Calculated properties

a-InZnO (In:Zn = 5:1), In atom (with a share of the trapped electrons; neighbours O at 2.11, 2.14, 2.19 and 2.27 Å; nearest metal In at 2.87 Å; 4.05 Å from the defect) at interstitial H (charge -1; as a hydroxyl; nearest metals Zn at 2.5 Å, Zn at 2.6 Å, In at 2.7 Å, In at 2.7 Å and In at 2.8 Å) by DFT (r2SCAN) (remark: a learned potential made the glass; it may ionize in a larger cell; metals trap two of the electrons, and in HSE06 such forms are almost never as stable as charge +1) => Δns in the atomic sphere relative to the same atom without the defect 0.12